formula & symmetry & case & method & remark & result \\
\hline
w-aluminum nitride & - & gallium–carbon complex ($\mathrm{Ga_{Al}}$–$\mathrm{C_{N}}$), charge +1, spin 1, about C1 symmetry, nucleus: Al with 3 N at 1.85 Å and 1 C at 2.15 Å, 2.15 Å from the atom with the most spin & r²SCAN on HSE06 geometries & the isotropic part lacks core polarization & isotropic hyperfine parameter a for ²⁷Al -8.69 MHz; axial part b of the aluminum-27 hyperfine interaction (A∥ = A$_{iso}$ + 2b) 6.94 MHz \\
cubic zinc sulphide & - & gold replacing zinc ($\mathrm{Au_{Zn}}$), spin magnetic moments of 1 and 0 μB in charge states 0 and -1, respectively & HISS & - & total mass-weighted distortion ΔQ (0/-1) 3.83 amu^½ Å; peak atomic displacement for the 0/-1 charge-state pair 0.20 Å \\
wurtzite GaN & P63mc & In on Ga's site next to interstitial F, charge 0, spin 1/2, about C1 symmetry, nucleus: Ga with 4 N at 1.91 to 1.94 Å, 1.91 Å from the atom with the most spin & DD-PBE0 on HSE06 geometries & this charge is never the stable one; the isotropic part lacks core polarization & ⁶⁹Ga isotropic hyperfine coupling -93.3 MHz; ⁶⁹Ga anisotropic hyperfine parameter b (A∥ = a + 2b) 4.22 MHz \\
fluorinated m-HfO$_2$($\bar{1}$11), F areal density 18.3 × 10¹⁴ cm⁻² & - & reaction Hf(CH3COO)* + F* + CH3COOH(g) → Hf(CH3COO)2* + HF(g) at a top Hf atom (originally bonded to 6 F; already out on the surface, 6.3 Å from its lattice site), reconstructed surface, 1.31 nm² cell & r²SCAN+rVV10 & not checked against measurements; the surface has many rebuilt forms, and lower ones may exist; the surface is metastable, as it has a lower form & reaction energy of the ligand's uptake -0.53 eV \\